According to r2SCAN+rVV10, Au2O3 (Fdd2) has a magnetic moment of 0.00 μB per atom. According to DFT (PBE), MgCu2-type Mo2Hf has a density of 11.32 g/cm³, an energy above competing phases of -115 meV/atom, a cohesive energy of 6.51 eV/atom and a states at Fermi level of 0.51 per eV per atom. Experiment gives Mo2Hf (phase not stated) a density of 11.5 g/cm³ (approximate). At the hybrid DFT (HSE06) level, OsLaRa2O6 (Fm-3m, no. 225) shows a magnetic moment of 0.00 μB per atom. According to r2SCAN+U, V2Tl4O7 (P-3m1, no. 164) has a density of 7.21 g/cm³ and an energy above competing phases of -18 meV/atom. Experiment gives V2Tl4O7 (phase not stated) a density of 8.21 g/cm³ (292 K).